Task: estimate the r2SCAN result for La8CoNi2Ir [P2/m, no. 10].
Answer: nearest-neighbour La–Co distance 2.71 Å, nearest-neighbour La–Ni distance 2.77 Å and nearest-neighbour La–Ir distance 2.84 Å